DFT results

We ran CCSD(T)//ωB97X-D3(BJ) on the gas-phase dissociative ionization e⁻ + EtNH2 → CH2NH2 + CH3⁺ + 2 e⁻ (parent molecule: ethylamine) and found that its thermochemical threshold energy at 0 K is 13.29 eV.

We ran r2SCAN on fluorine substituting for oxygen in amorphous InGaZnO4 with a low density of 5.53 g/cm³ (site-averaged, EF at the CBM, relative to ½F2 and ½O2) (remark: a learned potential made the glass; not checked against measurements) and found that its formation energy (charge +1) is -1.08 eV.

When an In atom (bonded to 5 O; 3.42 Å from the defect) at interstitial H (charge +1; as a hydroxyl; nearest metals In at 2.6 Å, In at 2.6 Å, In at 2.7 Å, In at 2.8 Å and In at 2.8 Å) in amorphous In-Zn mixed oxide with a molar In-to-Zn ratio of 1:1 is calculated with HSE06 on r2SCAN geometries (remark: such values missed their lab check, which had only other elements; a learned potential made the glass; includes a lasting rearrangement of the glass), the quadrupole coupling C_Q of ¹¹⁵In is -218 MHz.

When the Σ3 (11-1)/(-1-15)[1-10] asymmetric tilt grain boundary in rock-salt HfN is calculated with r2SCAN (remark: not checked against measurements), the grain boundary energy is 1.593 J/m² and the excess volume per area is 0.81 Å.

When gaseous FeCl2(CO)3 (name: tricarbonyldichloroiron) is calculated with B2GP-PLYP-D3(BJ)//ωB97X-D3(BJ) (remark: a ground state's spin is unsure), the electronic energy of the triplet relative to the quintet is 0.27 eV and the electronic energy of the singlet relative to the quintet is 0.31 eV.

We ran DD-PBE0 on HSE06 geometries on W_i in baddeleyite-type HfO2 (charge +3, spin 1/2, about C1 symmetry, nucleus: Hf with 7 O at 2.04 to 2.25 Å, 3.86 Å from the atom with the most spin) and found that its net spin on the atom (in its Voronoi cell) is 0.003 electrons.

We ran PBEsol ΔSCF on r2SCAN+rVV10 geometries on an O atom (in C2HO3Ru; bonded to C; one of 2 alike) of the adsorbed product of the step O-Ru(C5H5)(CO)2* + H2O → O-Ru(OH)(CO)2* + CpH (earlier: RuCpEt(CO)2 binds at O-H and loses Et as C2H6) on hydroxylated α-cristobalite SiO2(101) (single silanols, 4.9 OH/nm²) (0.61 nm⁻² coverage) (remark: not checked against measurements; the product may have lower forms) and found that its core-level O 1s binding-energy shift (relative to O bonded to C in gaseous RuCpEt(CO)2) is 1.12 eV.

We ran LAK on r2SCAN geometries on an O atom (bonded to 2 In, 1 Ga and 1 Zn; 2.67 Å from the defect) at an O vacancy holding two H (charge +2; as one H on metal and a hydroxyl; the missing O was bonded to 2 In, 1 Ga and 1 Zn; nearest metals In at 1.6 Å, Ga at 2.4 Å, In at 2.5 Å, Zn at 2.8 Å and In at 3.7 Å) in amorphous In-Ga-Zn oxide (In:Ga:Zn = 4:1:1) (remark: such values missed their lab check; a learned potential made the glass) and found that its quadrupole coupling C_Q of ¹⁷O is 2.61 MHz.

When a ferroelectric o-phase (Pca21) Hf0.5Zr0.5O2 (001) layer between two grounded W (110) contacts (8 cation planes thick, ordered alloy, bcc W strained to fit the film, abrupt single-domain model, polarization counted from cubic fluorite, with 1 O removed for each outermost cation at its top interface, polarized away from the top interface) is calculated with RPBE on r2SCAN+rVV10 geometries (remark: the same calculation in HSE06 missed its lab check), the electron barrier (interface that the polarization points away from) is 1.34 eV, the electron barrier (interface that the polarization points toward) is 1.71 eV, the hole barrier (interface that the polarization points away from) is 2.83 eV and the hole barrier (interface that the polarization points toward) is 2.46 eV.

We ran r2SCAN+rVV10 on the reaction C4H12NSi* + H2O → C4H13NOSi + H* at a full inhibitor layer of bis(dimethylamino)dimethylsilane (bound by SiMe2(NMe2)2 → SiC4H12N* + C2H6N*; 1.1 per nm²) on clean TiN(100) (1.78 nm² of surface per supercell) (remark: this method missed its lab check on layers' densities and losses; from a constrained structure, not a true saddle; its electronic state is in doubt) and found that its transition-state energy (relative to the separated reactants) is 1.77 eV.

When the [LaCl2(H2O)7]⁺ cation in water (capped square antiprismatic, singlet) is calculated with ωB97M-V/SMD//B3LYP-D4 with no outer waters, the HOMO energy is -10.064 eV, the LUMO energy (may be a diffuse state) is 0.326 eV, the continuum solvation energy is -383.6 kJ/mol and the dipole moment (about the center of mass) is 5.72 D.

When an O atom (neighbours Ga at 1.89 Å (which has 4 O), Zn at 1.97 Å (5 O), Zn at 2.06 Å (4 O), In at 2.63 Å (6 O); 2.02 Å from the defect) at an O vacancy (charge +2; the missing O was bonded to 2 In and 2 Zn; nearest metals Zn at 2.0 Å, In at 2.4 Å, In at 2.4 Å, Zn at 3.0 Å and Ga at 3.4 Å) in amorphous mixed oxide of indium, gallium and zinc in the atomic proportions 1:1:2 is calculated with r2SCAN ΔSCF (remark: not checked against measurements; a learned potential made the glass; includes a lasting rearrangement of the glass; without the cell's charged background, about 0.2 eV higher per unit of positive charge), the core-level O 1s binding-energy shift (relative to its element's mean in the defect-free film) is 0.17 eV.

We ran a mean-field microkinetic model on optB88-vdW//rev-vdW-DF2 (worse than guessing on published processes) on molybdenum thermal ALD on the Mo(110) surface by alternating Mo(CH2CHCH2)4 and HCOOH pulses (doses: 10 Pa for 2 s then 100 Pa for 10 s, with 5 s purges) (remark: this model missed its lab check; the precursor already loosens a ligand as it lands; the model has no sink for the precursor's carbon, so any that stays limits growth; saturation is unsure, as dense layers rebuild the surface; no growth of Mo, with solid MoO2 favoured; that may be false, as this functional puts deposition too far uphill) and found that its net Mo growth per cycle (100 °C) is 0.00 atoms/nm² and its net Mo growth per cycle (200 °C) is 0.0089 atoms/nm².

We ran r2SCAN+rVV10 on Sr and Sn co-doped wurtzite GaN (4.17% and 4.17% of cation sites, respectively) (zero stress, one Ga44Sr2Sn2N48 special quasirandom structure (SQS)) (remark: not checked against measurements) and found that its lattice constant a is 3.222 Å and its lattice constant c is 5.232 Å.

We ran transition-state theory on rev-vdW-DF2//r2SCAN+rVV10 (no better than guessing on published processes) on the initial uptake of (ethylcyclopentadienyl)(pyrrolyl)ruthenium after the inhibitor bis(dimethylamino)dimethylsilane (100 Pa; a layer with a one-molecule gap in each cell wherever it stays) on clean ruthenium (0001) versus OH-terminated amorphous SiO2 (4.1 OH/nm²) (precursor supplied at 10 Pa) (remark: this method missed its lab check on sticking probabilities; first steps on ideal surfaces, not a film's selectivity; one patch of a glass that a learned potential made; the slab has a lower form; this approach missed its lab check on selectivity; uptake on Ru(0001) is rough; uptake on SiO2 is rough) and found that its log10 of the uptake rate on Ru(0001) over that on SiO2 (250 °C) is 6.1.

We ran ωB97M-V//ωB97X-D3(BJ) on bond cleavage in isolated Fe(CO)3⁻ giving Fe(CO)2⁻ + CO (remark: not checked against measurements; unsure, as CCSD(T) disagrees; a ground state's spin is unsure; spin-contaminated) and found that its dissociation energy at 0 K is 1.62 eV.